Computed values

| Crystal | Symmetry | Functional | Remark | Result |
|---|---|---|---|---|
| Sr2CrTaO6 | I4/m | LAK | not the ground state | computed VBM–CBM gap 2.4 eV |
| TiZnCd2In3 | C2/m | DFT (r2SCAN) | - | density of states within about 0.2 eV of the Fermi energy 0.342 states/eV per atom |